r2SCAN gives lithium tetrafluoroaluminate in C2/c a cell volume per atom of 11.2 A^3/atom.

r2SCAN predicts that N3 P1 Ti1 in Pmc21 has a maximum thickness-extensional electromechanical coupling k_t² of 4.7 %, a maximum longitudinal piezoelectric strain coefficient of 10.1 pC/N, a maximum longitudinal piezoelectric stress coefficient of 1.91 C/m2, a highest e31,f of a substrate-clamped film of 1.17 C/m2, a maximum piezoelectric voltage constant g_33 of 39.3 mV m/N and a maximum piezoelectric energy-harvesting FOM (e31,f)²/(ε_0ε_r) of 5.0 GPa.

r2SCAN predicts that Cs2Pd3S4 (cesium palladium sulfide) in Fmmm has a net magnetization of 0.00 μB per atom.

r2SCAN gives α-OsP4 in P21/c (remark: without LO-TO splitting) an ω_max(Γ) of 532 cm⁻¹.